Calculated properties

Ni4Ir3 (I4/mmm) | r2SCAN | mean Bader effective charge QB of Ni: 0.15 e | mean Bader effective charge QB of Ir: -0.20 e
Cs2TaI4Cl2 (C2/m) | r2SCAN+rVV10 | mean Bader effective charge QB of Cs: 0.83 e | mean Bader effective charge QB of Ta: 1.95 e | mean Bader effective charge QB of I: -0.58 e | mean Bader effective charge QB of Cl: -0.64 e
yttrium cobalt cadmium carbide Y2CoCdC (#123) | r2SCAN | mean Bader effective charge QB of Y: 1.65 e | mean Bader effective charge QB of Co: -0.22 e | mean Bader effective charge QB of Cd: -1.36 e | mean Bader effective charge QB of C: -1.71 e
tungsten manganese phosphide WMnP2 (#194) | r2SCAN | mean Bader effective charge QB of W: 0.99 e | mean Bader effective charge QB of Mn: 0.84 e | mean Bader effective charge QB of P: -0.91 e